First-principles data

r2SCAN gives LuCuGa₃ (Cmcm) a formation energy from the elements of -0.45 eV per atom.
r²SCAN+rVV10 gives PbMg₂I₆ (P3̄m1) a net magnetic moment μ of 0.00 μ_B/atom.
G0W0 from r²SCAN predicts that yttrium oxybromide (P4/nmm) has a calculated Eg^QP (G₀W₀) of 6.71 eV.
VASP (LDA) gives Zn knocked out of GaN at −1.1% strain a minimum electron kinetic energy for displacement (E_min) of 364 keV, a Frenkel-pair formation energy EFP of 8.56 eV, a return barrier Eb of 0.823 eV and a relaxation volume per defect pair of 11.6 Å³.
r²SCAN+rVV10 predicts that AcNiSi (P4/nmm) has a formation energy from the elements of -0.62 eV per atom.
r2SCAN gives Pd₃H₂ (P3̄m1) (face: (0 0 1)) a relative area of the {0001} form in the equilibrium morphology of 33 %.
r2SCAN predicts that geikielite (magnesium titanate) has a weighted surface energy γ̄ (Wulff shape) of 1.28 J/m2, a proportion of the equilibrium particle surface occupied by the dominant facet type of 40 %, a degree of flatness of the equilibrium particle shape of 1.28, an elongation of the Wulff polyhedron of 1, an ECS sphericity of 0.94 and a formation energy ΔEf for a 5 nm crystallite of -3.136 eV per atom.
r2SCAN predicts that KNb₂O₄ (Pmm2) has a V/N of 14.5 Å^3/atom.